single oxygen adatom on a bare InP(110) surface by r2SCAN+rVV10 → shortest distance to an P atom at the most stable adsorption site 1.51 angstrom, adatom height at the lowest-energy site, relative to the outermost atom of the clean surface 0.98 angstrom, Bader charge in the ground-state adsorption site -1.43 e, size of the adatom's Hirshfeld spin moment at its lowest-energy binding site 0.00 μB